First-principles data

| compound | case | functional | work function change on adsorption [eV] |
|---|---|---|---|
| XeF2 adsorbed on the clean Al(111) surface | coverage 0.91 per nm², reacted: split into Xe (unbound) and 2 × F (on Al), 2 Xe-F bonds opened | r2SCAN+rVV10 | 0.66 |